Relaxed structures from a DFT study of interstitial H near the interface of SiO2 on relaxed Si0.5Ge0.5(001)

They can include metastable forms and reference structures, such as a clean host or a free molecule. Learned potentials proposed many of the starting structures, and made any amorphous part.

A periodic cell (Ge94H9O144Si178, net moment 1 μB), relaxed in HSE06:
425
Lattice="11.1006 11.1006 0 -11.1006 11.1006 0 0.0499 0.6202 30.3851" pbc="T T T"
O -0.677 5.564 0.147
O -0.69 16.684 0.15
O -0.153 0.349 0.345
O -0.154 11.451 0.35
O -5.724 9.178 0.414
O 5.38 9.179 0.425
Ge 1.683 7.319 0.505
O -7.554 10.954 0.461
O 3.548 10.951 0.476
Ge -4.454 12.256 0.526
Ge 6.648 12.26 0.538
Ge 1.682 18.422 0.503
Si 4.7 4.791 0.726
Si 4.698 15.892 0.721
Si 0.96 1.46 0.787
Si -4.478 6.301 0.762
Si -1.174 10.265 0.833
Si 9.926 10.263 0.822
Si 0.964 12.561 0.784
Si -4.477 17.399 0.765
Si -1.579 4.458 0.919
Si -1.576 15.564 0.923
Si -5.247 8.304 1.72
Si 5.855 8.3 1.728
Si -8.39 11.425 1.822
Si 2.708 11.427 1.833
Si 2.853 5.74 1.898
Ge 0.103 8.559 1.949
Ge -5.474 14.026 1.923
Ge 5.624 14.031 1.926
Si 2.853 16.843 1.894
Ge 0.1 19.66 1.945
Ge -0.116 3.037 2.098
Si -2.869 11.268 2.059
Si 8.235 11.263 2.06
Ge -0.111 14.142 2.092
Si -2.901 5.652 2.34
Si -2.901 16.751 2.346
Ge -6.873 7.198 3.233
Ge 4.227 7.194 3.239
Si 1.456 4.376 3.312
Si -4.117 9.74 3.302
Si 6.987 9.738 3.307
Si -9.567 9.899 3.3
Si 1.534 9.899 3.306
Ge -6.984 12.698 3.296
Ge 4.116 12.702 3.301
Si 1.457 15.479 3.309
Ge -1.374 7.181 3.372
Ge -1.374 18.282 3.373
Ge -1.501 1.583 3.459
Ge -1.5 12.69 3.453
Si -4.167 15.263 3.552
Si 6.934 15.268 3.551
Ge -5.567 11.183 4.639
Ge 5.534 11.184 4.641
Ge 0.042 0.131 4.693
Si 2.782 2.997 4.721
Ge 0.035 5.714 4.723
Ge 5.512 5.685 4.734
Si -8.247 8.54 4.706
Si 2.853 8.54 4.711
Ge 0.038 11.235 4.692
Si 2.779 14.102 4.721
Ge 0.035 16.814 4.722
Ge 5.511 16.792 4.73
Si -2.738 8.531 4.781
Si 8.365 8.529 4.785
Si -2.777 2.923 4.929
Si -2.775 14.024 4.929
Ge 1.431 1.564 6.102
Si 4.11 4.347 6.139
Ge -4.112 7.079 6.114
Ge 1.461 7.127 6.099
Si -6.943 9.891 6.115
Si -1.375 9.9 6.128
Si 4.158 9.892 6.118
Si 9.73 9.897 6.13
Ge 1.428 12.667 6.1
Si 4.107 15.455 6.133
Ge -4.11 18.175 6.116
Ge 1.464 18.227 6.095
Si -1.372 4.353 6.158
Ge -4.168 12.556 6.154
Ge 6.931 12.558 6.157
Si -1.37 15.453 6.158
Ge 0.034 2.973 7.517
Si -2.756 5.691 7.525
Si 2.768 5.7 7.522
Ge -5.525 8.529 7.491
Ge 0.03 8.53 7.508
Ge 5.577 8.527 7.49
Si -8.307 11.245 7.5
Si -2.75 11.212 7.533
Si 2.79 11.248 7.499
Si 8.353 11.212 7.531
Ge -5.558 14.057 7.498
Ge 0.033 14.074 7.52
Ge 5.536 14.065 7.49
Si -2.753 16.788 7.529
Si 2.767 16.803 7.523
Ge 0.036 19.626 7.508
Si 1.426 4.333 8.907
Ge -1.406 7.117 8.902
Ge 4.149 7.116 8.88
Si -9.655 9.884 8.901
Si -4.117 9.869 8.902
Si 1.44 9.889 8.9
Si 6.987 9.867 8.898
Ge -6.967 12.66 8.909
Ge -1.396 12.654 8.898
Ge 4.129 12.671 8.901
Ge 9.707 12.654 8.894
Si -4.117 15.408 8.889
Si 1.425 15.436 8.909
Si 6.976 15.413 8.881
Ge -1.399 18.213 8.902
Ge 4.149 18.218 8.882
Si 2.786 2.983 10.29
Ge -0.004 5.675 10.283
Si -2.787 8.518 10.288
Si 2.793 8.517 10.281
Si 8.322 8.515 10.283
Ge 0.03 11.248 10.301
Ge -5.516 11.253 10.289
Ge 5.585 11.265 10.268
Si -2.751 14.06 10.284
Si 2.783 14.087 10.295
Si 8.341 14.063 10.266
Ge -5.541 16.787 10.26
Ge -0.004 16.771 10.293
Ge 5.558 16.789 10.263
Si 2.798 19.616 10.29
Ge 0.035 22.345 10.294
Si -1.422 9.878 11.642
Si 4.165 9.902 11.627
Si -1.417 20.98 11.637
Si -1.427 4.313 11.662
Ge -4.147 7.102 11.678
Ge 1.432 7.072 11.662
Si -6.933 9.885 11.657
Ge -9.657 12.686 11.696
Ge -4.099 12.677 11.702
Ge 1.438 12.692 11.705
Ge 7.003 12.678 11.688
Si -6.958 15.447 11.661
Si -1.417 15.41 11.688
Si 4.146 15.447 11.665
Ge -4.137 18.197 11.667
Ge 1.436 18.169 11.666
Si -2.791 5.667 13.035
Ge -0.037 8.48 12.99
Ge 5.537 8.538 13.032
Si -8.251 11.266 13.037
Si 2.846 11.261 13.027
Si -2.802 16.76 13.048
Ge -0.033 19.581 12.987
Ge 0.003 3.005 13.079
Si 2.774 5.652 13.08
Ge -5.574 8.509 13.086
Si -2.733 11.236 13.067
Si 8.372 11.243 13.055
Ge 0.012 14.1 13.124
Ge 5.596 14.149 13.056
Ge -5.511 14.155 13.061
Si 2.772 16.746 13.088
Si 1.391 9.883 14.262
Si 1.396 20.981 14.265
Ge -1.398 7.002 14.413
Ge 4.078 7.144 14.415
Si -4.074 9.837 14.418
Si 7.023 9.844 14.392
Ge -6.838 12.687 14.439
Ge 4.255 12.679 14.421
Ge -1.399 18.103 14.405
Si 1.43 4.308 14.526
Ge -1.41 12.669 14.494
Ge 9.701 12.681 14.468
Si -4.185 15.539 14.536
Si 6.937 15.54 14.512
Ge 4.059 18.201 14.477
Si 1.448 15.416 14.561
Si 2.616 8.523 15.719
Si 2.604 19.628 15.746
Si -2.716 8.458 15.779
Ge -5.387 11.234 15.822
Ge 0.087 11.203 15.772
Ge 5.711 11.232 15.8
Si -2.807 14.119 15.835
Si 8.318 14.129 15.815
Si -2.731 19.561 15.753
Ge 0.078 22.307 15.755
Ge 0.052 5.72 15.949
Ge 5.482 5.899 15.942
Si -8.327 13.954 15.865
Si 2.826 13.967 15.888
Ge 0.036 16.833 15.956
Ge 5.506 16.938 15.96
Si 3.568 4.806 16.922
Ge -7.362 10.267 16.871
Ge 3.742 10.258 16.857
Si -0.927 20.506 16.938
Si -0.892 9.384 16.957
Si -9.101 11.953 16.954
Si 2.014 11.955 16.965
Si 0.835 7.724 17.08
Si 0.8 18.848 17.091
Si -3.931 12.594 17.197
Si 7.122 12.653 17.155
Si 4.213 15.356 17.243
Ge -1.274 4.152 17.332
Si -4.148 7.304 17.264
Si 6.945 7.328 17.259
Ge -1.288 15.251 17.323
H -0.287 3.079 17.816
H -0.3 14.183 17.811
H -5.685 14.996 17.924
O -2.663 11.957 18.05
O 8.328 12.02 18.103
O -3.461 6.175 18.203
O -3.462 17.306 18.198
O -4.712 8.439 18.321
O 6.386 8.47 18.305
H -7.173 9.925 18.346
H 3.932 9.873 18.319
Si 5.483 13.73 18.401
O 3.258 16.148 18.363
O 3.257 4.973 18.532
O -1.251 9.799 18.518
O -1.32 20.948 18.479
O -9.275 11.905 18.611
O 1.817 11.864 18.623
Si -5.441 13.679 18.576
O 1.055 7.618 18.731
O -6.878 12.932 18.709
O 1.008 18.742 18.74
O 4.312 12.66 18.821
Si -2.324 16.543 19.047
Si -2.298 5.46 19.06
Si -2.141 10.957 19.208
Si 8.902 10.991 19.207
O 0.861 16.277 19.524
O 0.822 5.191 19.617
O -1.29 6.625 19.594
Si 2.879 12.643 19.565
Si -8.24 12.713 19.554
Si 2.347 15.677 19.619
O -1.295 17.666 19.625
O 2.227 14.098 19.678
O 2.08 2.979 19.836
Si 2.283 4.55 19.755
Si 0.304 6.707 19.838
Si -4.525 9.072 19.799
Si 6.551 9.074 19.797
O -3.479 10.297 19.84
O 6.175 14.206 19.786
Si 0.305 17.766 19.823
O 7.603 10.292 19.88
O -4.855 13.939 20.061
O -5.963 9.612 20.337
O 5.104 9.594 20.332
O -1.231 11.739 20.314
O 9.851 11.756 20.293
O -3.042 15.82 20.312
O -2.998 4.77 20.356
O 7.039 7.923 20.846
Si 6.67 15.298 20.848
O -4.017 7.952 20.869
Si -4.394 15.205 20.947
O 5.54 16.45 20.912
O -7.827 12.066 20.96
O 3.146 12.078 21.037
O 2.952 16.136 21.032
O -5.587 16.296 20.967
O 3.973 7.367 21.126
O 3.922 18.524 21.112
O 2.913 5.016 21.152
O 0.633 7.194 21.339
O 0.651 18.226 21.326
Si 4.197 5.846 21.626
Si -6.751 8.909 21.573
Si 4.341 8.876 21.576
Si 4.183 16.999 21.573
Si -0.683 11.39 21.807
Si 10.474 11.418 21.758
O -8.044 9.736 22.041
O 3.033 9.688 22.036
O -1.199 9.884 22.041
O -10.117 11.471 21.953
O -1.073 20.998 22.024
O 0.916 11.373 22.072
Si 2.517 11.218 22.238
Si -8.527 11.28 22.18
O 6.83 14.55 22.256
O -4.108 14.606 22.402
Si -4.251 7.933 22.473
Si 6.851 7.947 22.457
O -5.647 8.722 22.766
O 5.452 8.728 22.767
Si 0.542 6.924 22.927
O -1.348 12.381 22.885
O 9.821 12.386 22.861
Si 0.534 17.991 22.915
O -4.287 6.423 23.025
O -4.26 17.551 23.045
O 4.217 5.773 23.239
O 8.048 8.692 23.18
O 4.177 16.873 23.183
O -0.104 5.489 23.274
O -3.067 8.616 23.278
O -0.09 16.551 23.281
Si -1.528 20.211 23.343
Si -1.557 9.098 23.389
O 1.982 7.052 23.63
O -0.442 7.984 23.62
O -7.998 11.803 23.616
O 1.96 18.154 23.635
O -0.478 19.038 23.579
O 3.075 11.719 23.671
Si 6.532 14.124 23.778
O 5.154 13.309 23.909
O -5.922 13.371 23.943
Si -4.523 14.159 23.89
O -1.307 3.474 24.203
O 7.672 13.089 24.248
Si 9.28 13.073 24.212
O -1.315 14.571 24.23
Si -1.82 13.068 24.265
Si 3.209 6.33 24.378
O -3.426 13.096 24.403
Si 3.196 17.418 24.351
Si -1.014 5.002 24.517
Si -3.975 5.893 24.526
Si -1.005 16.097 24.532
Si -3.951 17.031 24.553
O -1.545 21.11 24.647
O -2.376 5.848 24.678
O -1.571 10.029 24.671
Si -7.063 12.535 24.72
Si 4.027 12.498 24.727
O 6.532 15.489 24.667
O -2.352 16.968 24.689
O -4.553 15.537 24.757
O 2.74 16.165 25.241
O 2.735 5.084 25.269
O 3.949 7.411 25.314
O 3.94 18.494 25.29
O -7.983 13.603 25.493
O 3.122 13.59 25.484
O -4.598 6.947 25.593
O -1.234 12.36 25.595
O 9.801 12.36 25.568
O -4.57 18.103 25.603
O -6.43 11.526 25.831
O -0.229 5.133 25.913
Si -0.95 10.805 25.9
Si 10.135 10.815 25.877
O 4.676 11.523 25.858
O -0.215 16.231 25.924
O 0.646 10.559 26.029
O 0.637 21.71 26.008
Si 3.154 3.904 26.273
Si -5.923 7.568 26.314
Si 5.193 7.584 26.333
Si 3.156 14.994 26.258
O -5.853 9.129 26.745
O 5.26 9.137 26.782
O -6.516 15.278 26.963
O 4.583 15.282 26.951
Si -6.612 10.522 27.104
Si 4.494 10.526 27.133
O 9.458 10.247 27.233
O -8.202 10.283 27.293
O -1.64 10.25 27.254
O 2.906 10.274 27.326
Si -9.675 10.894 27.397
Si 1.429 10.875 27.415
O 2.13 3.845 27.491
Si -0.501 5.035 27.492
O 2.128 14.932 27.474
Si -0.495 16.128 27.502
O 1.342 12.46 27.644
O 4.975 6.689 27.661
O -9.751 12.474 27.655
O 4.954 17.794 27.656
O -2.002 5.543 27.838
O -1.997 16.637 27.842
O -0.314 3.504 28.03
O -0.311 14.597 28.037
Si -5.949 16.245 28.12
Si 5.143 16.249 28.113
O 0.566 6.02 28.217
O 0.57 17.112 28.232
Si 1.154 2.842 28.262
Si 1.157 13.93 28.254
O -4.405 15.8 28.282
O 6.69 15.811 28.273
O -6.099 11.125 28.536
Si -0.947 9.688 28.601
O 0.615 10.158 28.614
O 5.008 11.14 28.558
Si -0.947 20.79 28.581
O 0.613 21.263 28.588
O -0.888 8.091 28.737
O -0.884 19.194 28.721
Si -3.135 5.392 28.976
Si -3.131 16.488 28.982
Si 0.16 7.038 29.41
Si 0.157 18.143 29.411
O 4.403 4.994 29.545
O 4.4 16.093 29.541
O -3.663 6.787 29.656
H -3.681 13.4 29.677
H 7.415 13.399 29.683
O -3.661 17.883 29.66
O 1.552 2.807 29.817
O -1.775 10.293 29.84
O 9.33 10.296 29.824
O 1.564 13.891 29.808
O -2.525 4.44 30.154
Si -6.048 11.25 30.177
Si 5.055 11.254 30.198
O -2.518 15.537 30.16
H 2.766 8.936 30.367
H 2.763 20.04 30.364

A periodic cell (Ge94H9O144Si178, charge -1), relaxed in HSE06:
425
Lattice="11.1006 11.1006 0 -11.1006 11.1006 0 0.0499 0.6202 30.3851" pbc="T T T"
O -0.675 5.557 0.143
O -0.673 16.662 0.143
O -0.143 0.353 0.341
O -5.718 9.178 0.416
O 5.371 9.179 0.42
O -0.161 11.445 0.351
Ge 1.683 7.317 0.505
O -7.549 10.952 0.461
O 3.542 10.956 0.46
Ge -4.45 12.255 0.528
Ge 6.646 12.254 0.525
Ge 1.685 18.419 0.503
Si 4.699 4.787 0.722
Si 4.701 15.892 0.727
Si 0.971 1.464 0.786
Si -4.474 6.301 0.769
Si -1.178 10.259 0.84
Si 9.932 10.27 0.821
Si 0.953 12.56 0.782
Si -4.481 17.403 0.763
Si -1.576 4.455 0.92
Si -1.582 15.56 0.913
Si -5.247 8.303 1.725
Si 5.851 8.303 1.725
Si -8.383 11.424 1.825
Si 2.707 11.429 1.822
Si 2.856 5.739 1.898
Ge -5.47 14.027 1.923
Ge 5.63 14.026 1.922
Si 2.855 16.841 1.897
Ge 0.105 19.662 1.942
Ge 0.106 8.556 1.951
Ge -0.111 3.036 2.097
Si -2.868 11.265 2.066
Si 8.237 11.265 2.055
Ge -0.119 14.139 2.093
Si -2.894 5.65 2.343
Si -2.899 16.753 2.337
Ge -6.87 7.194 3.237
Ge 4.231 7.194 3.239
Si 1.46 4.375 3.313
Si -4.114 9.737 3.308
Si 6.99 9.739 3.303
Si -9.561 9.898 3.301
Si 1.539 9.899 3.302
Ge -6.977 12.697 3.299
Ge 4.119 12.698 3.294
Si 1.457 15.476 3.309
Ge -1.368 7.178 3.376
Ge -1.37 18.282 3.37
Ge -1.497 1.582 3.458
Ge -1.498 12.686 3.46
Si -4.16 15.265 3.549
Si 6.941 15.263 3.549
Ge -5.561 11.182 4.645
Ge 5.539 11.184 4.64
Si 2.788 2.997 4.722
Ge -5.582 5.685 4.731
Ge 0.042 5.713 4.728
Ge 5.519 5.685 4.734
Si -8.243 8.54 4.71
Si 2.858 8.541 4.71
Ge -11.053 11.231 4.694
Ge 0.046 11.232 4.693
Si 2.786 14.099 4.718
Ge 0.04 16.815 4.723
Si -2.731 8.529 4.784
Si 8.369 8.53 4.782
Si -2.77 2.923 4.93
Si -2.771 14.025 4.931
Ge 1.437 1.563 6.103
Si 4.118 4.347 6.14
Ge -4.103 7.073 6.115
Ge 1.469 7.128 6.101
Si -6.937 9.889 6.119
Si -1.365 9.896 6.13
Si 4.166 9.891 6.118
Si 9.736 9.896 6.131
Ge 1.438 12.664 6.101
Si 4.118 15.448 6.135
Ge -4.103 18.176 6.116
Ge 1.468 18.227 6.1
Si -1.364 4.351 6.161
Ge -4.162 12.557 6.159
Ge 6.937 12.558 6.158
Si -1.363 15.454 6.16
Ge 0.043 2.973 7.52
Si -2.746 5.69 7.53
Si 2.778 5.701 7.524
Ge -5.516 8.525 7.49
Ge 0.04 8.529 7.514
Ge 5.584 8.528 7.492
Si -8.299 11.246 7.503
Si -2.739 11.211 7.533
Si 2.8 11.246 7.502
Si 8.361 11.214 7.533
Ge -5.551 14.058 7.504
Ge 0.044 14.073 7.518
Ge 5.548 14.061 7.501
Si -2.745 16.79 7.53
Si 2.78 16.799 7.52
Ge 0.041 19.629 7.514
Si -4.109 4.311 8.893
Si 1.438 4.333 8.909
Ge -1.394 7.113 8.909
Ge 4.161 7.115 8.884
Si -9.647 9.888 8.907
Si -4.105 9.864 8.898
Si 1.453 9.887 8.907
Si 6.995 9.868 8.9
Ge -6.959 12.659 8.914
Ge -1.382 12.652 8.897
Ge 4.14 12.663 8.912
Ge 9.716 12.654 8.899
Si -4.106 15.409 8.892
Si 1.441 15.432 8.907
Ge -1.394 18.214 8.908
Ge 4.16 18.214 8.881
Si -2.737 2.966 10.282
Ge 0.011 5.672 10.29
Si -8.289 8.514 10.288
Si -2.775 8.518 10.289
Si 2.806 8.514 10.291
Si 8.327 8.521 10.289
Ge -5.501 11.247 10.283
Ge 0.043 11.248 10.306
Ge 5.595 11.255 10.283
Si -8.303 14.087 10.295
Si -2.736 14.057 10.281
Si 2.792 14.084 10.301
Ge -5.529 16.788 10.265
Ge 0.016 16.772 10.285
Ge 5.57 16.791 10.268
Ge 0.048 22.355 10.303
Si -1.41 9.877 11.646
Si -1.406 20.985 11.638
Si -1.392 4.308 11.687
Ge -4.133 7.105 11.684
Ge 1.45 7.063 11.67
Si -6.919 9.884 11.652
Si 4.182 9.885 11.651
Ge -9.643 12.694 11.711
Ge -4.085 12.671 11.693
Ge 1.451 12.687 11.717
Ge 7.014 12.679 11.692
Si -6.94 15.446 11.665
Si -1.39 15.41 11.676
Si 4.152 15.45 11.668
Ge -4.129 18.202 11.677
Ge 1.445 18.175 11.665
Si -2.776 5.668 13.037
Ge -0.027 8.472 12.989
Si 2.857 11.25 13.04
Si -8.225 11.271 13.031
Si -2.765 16.766 13.025
Ge -0.017 19.591 12.99
Ge 0.052 3.021 13.13
Si 2.785 5.641 13.091
Ge -5.558 8.519 13.09
Ge 5.538 8.513 13.078
Si -2.723 11.234 13.07
Si 8.386 11.25 13.058
Ge -5.495 14.136 13.051
Ge 0.023 14.1 13.129
Ge 5.601 14.148 13.056
Si 2.779 16.753 13.089
Si 1.403 9.861 14.273
Si 1.41 21.001 14.257
Ge -1.382 6.997 14.421
Si -4.067 9.848 14.435
Si 7.045 9.843 14.398
Ge -6.86 12.714 14.439
Ge 4.264 12.679 14.429
Ge -1.384 18.115 14.405
Ge 4.083 7.096 14.467
Ge -1.405 12.672 14.499
Ge 9.721 12.683 14.475
Si -4.15 15.545 14.481
Si 6.942 15.543 14.507
Ge 4.06 18.22 14.472
Si 1.519 4.286 14.591
Si 1.455 15.424 14.567
Si 2.625 19.664 15.745
Si -2.712 8.451 15.784
Si 2.612 8.503 15.751
Ge 0.092 11.192 15.762
Ge 5.726 11.23 15.801
Ge -5.391 11.269 15.805
Si -2.803 14.137 15.819
Si 8.325 14.136 15.809
Si -2.691 19.585 15.765
Ge 0.133 22.35 15.759
Ge 0.074 5.718 15.947
Si 2.829 13.967 15.894
Ge -5.561 16.935 15.929
Ge 5.503 16.943 15.942
Si -8.119 14.082 15.976
Ge 0.049 16.85 15.963
Ge -7.37 10.328 16.868
Ge 3.755 10.251 16.852
Si -9.053 12.078 16.924
Si -0.884 20.547 16.924
Si -0.908 9.401 16.973
Si 2.019 11.939 16.956
Si 0.815 7.71 17.124
Si 0.827 18.875 17.082
Si 6.959 7.333 17.23
Si -4.046 12.718 17.187
Si 7.132 12.661 17.153
Si 4.222 15.363 17.24
Ge -1.28 4.173 17.328
Si -4.168 7.305 17.262
Ge -1.287 15.265 17.322
Si 4.298 4.629 17.608
H -0.313 3.092 17.831
H -0.294 14.196 17.802
O 8.346 12.044 18.099
O -2.835 12.075 18.137
O 2.711 4.719 18.229
O -3.522 6.158 18.209
O -3.436 17.327 18.188
O -4.74 8.439 18.314
O 6.402 8.477 18.293
H 3.947 9.885 18.318
H -7.182 9.959 18.337
Si 5.484 13.73 18.398
O 3.284 16.169 18.368
O -1.336 9.905 18.485
Si -5.652 13.875 18.457
O -1.289 20.975 18.469
H 4.765 5.728 18.554
O 1.821 11.83 18.617
O -9.321 11.969 18.575
O 1.041 18.774 18.735
O 1.033 7.523 18.767
O 4.303 12.665 18.806
O -6.904 12.88 18.832
Si -2.307 16.576 19.05
Si -2.333 5.468 19.053
Si -2.248 11.025 19.211
Si 8.921 11.006 19.195
Si 2.864 12.656 19.538
O 0.881 16.311 19.52
O -1.365 6.67 19.59
Si -8.301 12.684 19.607
O 2.182 14.102 19.578
Si 2.35 15.677 19.599
O -1.27 17.707 19.602
Si 2.104 4.469 19.694
O 0.626 5.104 19.765
Si -4.575 9.063 19.799
Si 6.563 9.092 19.778
O 6.159 14.19 19.799
Si 0.326 17.801 19.809
Si 0.226 6.666 19.88
O -3.54 10.293 19.863
O 7.621 10.304 19.858
O -4.867 14.119 19.873
O 2.022 2.916 20.053
O -6.024 9.567 20.347
O 5.123 9.644 20.311
O -1.311 11.765 20.33
O 9.857 11.764 20.3
O -3.006 15.892 20.348
O -3.006 4.754 20.352
O 2.932 5.109 20.91
O -4.058 7.934 20.859
O 7.039 7.962 20.858
Si -4.403 15.27 20.883
Si 6.668 15.279 20.854
O 5.541 16.433 20.937
O -7.904 11.93 20.968
O 3.125 12.159 21.038
O 2.964 16.049 21.038
O -5.556 16.39 20.985
O 3.957 7.441 21.098
O 3.87 18.468 21.097
O 0.663 18.244 21.323
O 0.562 7.205 21.364
Si 4.165 5.898 21.524
Si 4.338 8.938 21.547
Si -6.806 8.85 21.577
Si 4.165 16.956 21.576
Si -0.715 11.402 21.797
Si 10.429 11.399 21.775
O 3.025 9.75 21.994
O -10.173 11.396 22.039
O 0.891 11.405 22.026
O -1.167 20.987 22.011
O -8.101 9.647 22.095
O -1.2 9.89 22.053
Si -8.579 11.196 22.219
Si 2.491 11.267 22.213
O 6.84 14.531 22.264
O -4.171 14.564 22.311
Si -4.282 7.915 22.461
Si 6.814 7.976 22.463
O -5.701 8.655 22.766
O 5.431 8.788 22.757
Si 0.48 6.928 22.948
O -1.355 12.379 22.903
O 9.769 12.372 22.87
Si 0.517 17.992 22.905
O -4.265 6.41 23.026
O 4.097 5.76 23.138
O -4.337 17.581 23.052
O 8.011 8.672 23.238
O 4.161 16.861 23.189
O -0.14 5.479 23.289
O -3.124 8.658 23.252
O -0.126 16.554 23.255
Si -1.564 20.2 23.347
Si -1.606 9.109 23.389
O -0.525 7.967 23.644
O -8.023 11.741 23.639
O 1.935 18.134 23.647
O -0.495 19.041 23.567
O 1.911 7.072 23.664
O 3.03 11.746 23.663
Si 6.513 14.116 23.782
Si -4.569 14.151 23.812
O -5.955 13.339 23.898
O 5.128 13.309 23.898
O -1.338 3.461 24.214
Si 9.249 13.06 24.226
Si 3.167 6.319 24.331
Si -1.852 13.073 24.267
O 7.64 13.079 24.283
O -1.31 14.564 24.251
O -3.458 13.118 24.355
Si 3.178 17.409 24.355
Si -1.037 4.984 24.535
Si -3.989 5.882 24.533
Si -1.032 16.102 24.512
Si -3.997 17.022 24.532
O -1.543 21.107 24.648
O -2.395 5.828 24.724
O -1.627 10.028 24.682
Si -7.078 12.51 24.706
Si 4.004 12.497 24.718
O -4.613 15.528 24.683
O 6.504 15.484 24.667
O -2.396 16.946 24.655
O 2.735 5.071 25.244
O 2.73 16.153 25.246
O 3.948 7.386 25.256
O 3.916 18.486 25.298
O -7.99 13.589 25.479
O 3.117 13.582 25.505
O -4.62 6.942 25.588
O -1.308 12.359 25.613
O 9.785 12.352 25.579
O -4.589 18.068 25.625
O -6.426 11.527 25.833
O 4.659 11.507 25.834
O -0.233 5.107 25.922
Si -1.003 10.806 25.905
Si 10.13 10.808 25.879
O -0.241 16.275 25.903
O 0.598 10.574 26.021
O 0.633 21.711 26.01
Si 3.147 3.893 26.252
Si -5.941 7.564 26.313
Si 5.158 7.562 26.311
Si 3.152 14.991 26.268
O -5.863 9.125 26.742
O 5.215 9.117 26.762
O -6.527 15.26 26.957
O 4.579 15.282 26.959
Si -6.613 10.523 27.103
Si 4.466 10.515 27.112
O 9.455 10.234 27.234
O -1.673 10.24 27.265
O -8.204 10.286 27.295
O 2.873 10.289 27.301
Si -9.679 10.892 27.398
Si 1.396 10.888 27.399
O 2.117 3.84 27.468
Si -0.502 5.028 27.501
O 2.125 14.937 27.485
Si -0.509 16.155 27.481
O 4.913 6.678 27.644
O 1.307 12.472 27.634
O -9.759 12.47 27.661
O 4.945 17.795 27.661
O -2.001 5.541 27.847
O -2.009 16.661 27.833
O -0.325 14.621 28.01
O -0.315 3.503 28.055
Si -5.971 16.24 28.109
Si 5.14 16.251 28.117
O 0.567 6.022 28.214
Si 1.134 13.942 28.246
O 0.564 17.13 28.212
Si 1.157 2.841 28.264
O -4.418 15.822 28.265
O 6.687 15.816 28.275
O -6.096 11.12 28.537
O 4.988 11.12 28.54
Si -0.962 9.684 28.605
O 0.595 10.166 28.604
Si -0.949 20.789 28.586
O 0.613 21.254 28.587
O -0.892 8.088 28.74
O -0.894 19.194 28.743
Si -3.137 5.393 28.982
Si -3.143 16.504 28.97
Si 0.16 7.036 29.409
Si 0.16 18.142 29.41
O 4.399 4.984 29.543
O 4.399 16.094 29.546
O -3.663 6.789 29.66
H -3.674 13.397 29.679
H 7.415 13.395 29.672
O -3.671 17.896 29.654
O 1.571 2.808 29.816
O 9.331 10.309 29.823
O 1.532 13.897 29.802
O -1.784 10.284 29.85
O -2.53 15.549 30.145
O -2.53 4.439 30.16
Si -6.044 11.248 30.177
Si 5.047 11.248 30.18
H 2.762 8.935 30.361
H 2.766 20.035 30.359
